Calculations on gaseous CoF3 with PBE0-D3(BJ) yield a R(Co-F), central atom-ligand of 1.716 Å, an IAO charge on the central Co of 1.82 e and a QTAIM atomic charge q(Co) at the central atom of 1.83 e.
With GGA-PBEsol, we obtain for a 5-atom Cu cluster on Ru(0001), with a full layer of H in fcc hollows (lowest-lying isomer found, unreacted with the support) (remark: the same calculation in r2SCAN+rVV10 missed its lab check) an E_b = [n E_adatom/slab − E_cluster/slab − (n − 1) E_slab]/n of 0.47 eV, an E_f/atom, referenced to the bulk metal of 0.79 eV and a mean adsorption energy per atom relative to free atoms (positive = exothermic) of 3.29 eV.
Calculations on antipolar orthorhombic (Pbca) HfO2 doped with 6.25 cat.% Al, charge-compensated by oxygen vacancies on 1.56% of the O sites (ε_xx = ε_yy = 0% referred to the polar phase's (111) plane, this phase's own lowest-energy orientation, one SQS realization, Hf30Al2O63) with r2SCAN+rVV10 (remark: not checked against measurements) yield a smallest pseudocubic lattice constant of 4.983 Å, an intermediate pseudocubic lattice constant of 5.022 Å and a longest edge of the pseudocubic cell of 5.198 Å.
Calculations on HCHO/Ir(211) with rev-vdW-DF2 yield a change in zero-point energy upon adsorption of 0.07 eV, a net atoms-in-molecules (AIM) charge of the adsorbate of -0.40 e, a change in work function due to adsorption of one adsorbate per 1.09 nm² of -0.12 eV and a top harmonic vibrational frequency of the adsorbed species of 2953 cm⁻¹.
Calculations on the gas-phase dipolar dissociation e⁻ + SiCl2(CO) → SiCl2⁻ + CO⁺ + e⁻ with CCSD(T)//ωB97X-D3(BJ) (remark: not checked against measurements) yield a 0 K thermochemical limit for the reaction of 12.86 eV.
Calculations on the reaction HfCl4 → HfCl3* + Cl* at a full inhibitor layer of iodoethane (bound by EtI → C2H5* + I*; 1.7 per nm²), less one molecule per cell, on amorphous HfO2 with 6.7 OH per nm² (1.19 nm² cell, gas at 10 Pa) with transition-state theory on rev-vdW-DF2//r2SCAN+rVV10 (remark: not checked against measurements; one patch of a glass that a learned potential made; with estimated vibrations) yield a log10 of the rate constant from the adsorbed state in s⁻¹ at 250 °C of 0.4.
Calculations on CdMo6Se8 [R-3] (r2SCAN structure) with r2SCAN+SOC yield a product of bulk resistivity and electron mean free path for current along a, with constant mean free path of 54.3 ×10⁻¹⁶ Ω m², a ρλ along the c axis at constant λ of 45.9 ×10⁻¹⁶ Ω m² and a resistivity times electron mean free path (same λ for all states, from the directional mean of the conductivity) of 51.2 ×10⁻¹⁶ Ω m².
Calculations on gaseous ZnMeEt⁺ (doublet, cation of: ethyl(methyl)zinc) with ωB97X-D3(BJ) yield a zero point energy (ZPE) of 2.673 eV.
Calculations on the gas-phase dissociative ionization e⁻ + NbO(OMe)3 → NbO(OMe)2⁺ + OCH3 + 2 e⁻ with ωB97M-V//ωB97X-D3(BJ) (remark: not checked against measurements) yield a 0 K thermochemical limit for the reaction of 11.68 eV.
Calculations on Hf0.5Zr0.5O2:Y (Pca2₁, 6.25% cation-site substitution, 1.56% of O sites vacant for charge balance) ((001) thin film, in-plane biaxial strain 0%, one Hf15Zr15Y2O63 quasirandom supercell, homogeneous ferroelectric switching with the path passing through the tetragonal polymorph) with GGA-PBEsol (remark: not checked against measurements) yield a switching barrier E_b of 45.4 meV per formula unit, an energy of the switched state relative to the initial state, with the dopant sites unchanged of 14.9 meV per formula unit and a ferroelectric polarization P_s along c, half of the total reversal 2P_s of 49.3 μC cm⁻².
Calculations on the reaction B-O + H2O → B-OH + H-O of one molecule with one B-O bond in boron-doped amorphous silica (4 B per 15 Si, Si30B8O72 supercell) (at one 1.36 Å bond picked for a low transition state, with the attacked B bonded to 3 O, and the leaving O to 1 B and 1 Si at an angle of 141° to the bond, in the product) with r2SCAN+rVV10 (remark: the glass is a bond-switching model) yield a r(B_attacked–O_leaving) of 2.60 Å, a separation between the B under attack and the incoming molecule's O of 1.37 Å, a separation of the migrating hydrogen from the molecule-derived oxygen of 2.39 Å and a leaving O–transferred H separation of 0.96 Å.
With r2SCAN+rVV10, we obtain for Si(100)-p(2×2) + 1.7 F/nm², adsorbed on the bare buckled-dimer surface (1.18 nm² supercell) a mean Bader charge before modification of surface Si bonded to 1 F of the added atoms of -0.01 e, a final-state mean Bader charge of surface silicon bonded to 1 added F of 0.87 e, an average initial length of the Si–Si back bonds left unbroken by the modification, for surface Si atoms that bond to 1 added F of 2.352 Å and a d_bb(Si–Si), mean over intact back bonds, after modification, surface Si bonded to 1 added F of 2.376 Å.
Calculations on Rh6/MoS2 monolayer, freestanding, with 1 in 16 top S atoms vacant (non-reacted adsorption configuration) with GGA-PBEsol (remark: the same calculation in r2SCAN+rVV10 missed its lab check; rests on an intact structure that is metastable against reacting with the surface) yield an energy of the heaped or upright form less the flat-lying form of 0.04 eV.
Calculations on the gas-phase reaction Cu(thd)2 + HF → CuF(thd) + Hthd (thd: 2,2,6,6-tetramethyl-3,5-heptanedionato) with r2SCAN-D4//ωB97M-V (remark: not checked against measurements; the saddle lies below the separated products; the barrier from the reactants' complex may be much higher) yield a one-step barrier height in enthalpy at 298 K with respect to the free reactants of 1.3 kJ/mol.
With PBEsol on rescaled r2SCAN geometries, we obtain for cleavage through a sheet of Sn on Cu sites in the (110) plane of Cu [Fm-3m] (2.77 Sn per nm² or 1 per 4 primitive cells of the plane, neutral cell, cut between atomic planes 1.26 Å apart) (remark: not checked against measurements) a relaxed W_sep (total for the two surfaces) of 3.16 J m-2.
Calculations on an In atom (neighbours O at 2.16, 2.16, 2.20, 2.23, 2.27 and 2.27 Å; nearest metal In at 3.12 Å; 5.22 Å from the defect) at an O vacancy (charge +1; the missing O was bonded to 4 In; nearest metals In at 2.1 Å, In at 2.1 Å, In at 2.4 Å, In at 2.4 Å and Ga at 3.8 Å) in amorphous In-Ga oxide (In:Ga = 2:1) with r²SCAN (remark: not checked against measurements; a learned potential made the glass; it may ionize in a larger cell; this method's Ga and In couplings were 30 to 70% too small in two measured radicals; the isotropic part lacks core polarization) yield a Fermi contact term for ¹¹⁵In of 64.9 MHz, a ¹¹⁵In hyperfine coupling tensor principal component (smallest in magnitude) of 63.5 MHz, a ¹¹⁵In A-tensor principal value (middle by absolute value) of 63.8 MHz and a largest-magnitude principal value of the ¹¹⁵In hyperfine tensor of 67.4 MHz.
With r²SCAN, we obtain for an O atom (bonded to 2 In and 1 Zn; 3.39 Å from the defect) at an O vacancy (charge +2; the missing O was bonded to 3 In; nearest metals In at 2.5 Å, In at 2.5 Å, In at 2.5 Å, In at 3.3 Å and Zn at 3.4 Å) in amorphous In-Ga-Zn oxide (In:Ga:Zn = 2:1:2) (remark: not checked against measurements; a learned potential made the glass; includes a lasting rearrangement of the glass; without the cell's charged background, about 0.2 eV higher per unit of positive charge; with the core hole its sign may differ) an O 1s binding energy shift without final-state effects, relative to the O average in the defect-free film of -0.62 eV and an initial-state O 1s core-level binding energy shift relative to the same atom in the defect-free structure of -0.03 eV.
Calculations on the reaction ScI3* + AlI2* → AlI3* + ScI2* on the Al/Sc-terminated Al3Sc(111) surface with rev-vdW-DF2 (remark: this method puts whole depositions too far uphill) yield a Δ_rE for separately adsorbed species of 0.71 eV.
With ωB97M-V//ωB97X-D3(BJ), we obtain for gaseous Hf(MeCp)Me(OMe) (name: methoxo(methyl)(methylcyclopentadienyl)hafnium) (remark: more diffuse functions might bind the anion more) an anion relaxation energy (E_relaxed − E_neutral geometry) of -0.01 eV.
Calculations on the gas-phase reaction InMe2(NHtBu) → InMe2 + NHtBu with CCSD(T)//PBE0-D3(BJ) (remark: not checked against measurements) yield a BDE at 298 K of 301.6 kJ/mol.
Calculations on the gas-phase reaction AlCl3(SMe2) → AlCl3 + Me2S with ωB97M-V//PBE0-D3(BJ) (remark: this method missed its lab check) yield a BDE at 298 K of 121.8 kJ/mol, a Gibbs free energy of reaction at 298 K and 1 bar of 76 kJ/mol, a Gibbs free energy of reaction at 500 K and 1 bar of 42 kJ/mol and a Gibbs free energy of reaction at 700 K and 1 bar of 10 kJ/mol.
Calculations on a fluorine-on-nitrogen substitution (FN) in c-BN with HSE (remark: the host's gap may be too narrow) yield a (+2/+1) double donor level above the valence band of 3.86 eV, a (+2/+1) double donor level below the conduction band of 1.93 eV, a (+1/0) donor level above the valence band of 4.76 eV and a (+1/0) donor level below the conduction band of 1.03 eV.
With r²SCAN, we obtain for a Zn atom (bonded to 4 O; 3.81 Å from the defect) at an O vacancy (charge +2; the missing O was bonded to 1 In, 1 Ga and 2 Zn; nearest metals Zn at 2.0 Å, Ga at 2.1 Å, In at 2.3 Å, Zn at 2.8 Å and Zn at 3.0 Å) in amorphous In-Ga-Zn oxide (In:Ga:Zn = 5:1:6) (remark: not checked against measurements; a learned potential made the glass; without the cell's charged background, about 0.2 eV higher per unit of positive charge; with the core hole its sign may differ) a Zn 1s binding energy shift without final-state effects, relative to the Zn average in the defect-free film of 0.07 eV and an initial-state Zn 1s core-level binding energy shift relative to the same atom in the defect-free structure of 0.19 eV.
Calculations on a full inhibitor layer of (dimethylamino)trimethylsilane (bound by SiMe3(NMe2) → SiC5H14N* + ½ H2) on pristine (100) surface of TiN (in-plane cell area 1.78 nm², areal density of 2.2 molecules/nm²) with r2SCAN+rVV10 (remark: this method missed its lab check on layers' densities and losses; its electronic state is in doubt; this layer may not form) yield a total reaction energy of the layer divided by its number of molecules of -0.99 eV and a reaction energy of putting back the most weakly held molecule of -0.99 eV.